DFT results

Within HSE06, AlZnPSe (space group R3m, No. 160) is found to have a calculated minimum direct band gap of 3.12 eV and a calculated SOC-corrected band gap of 2.83 eV.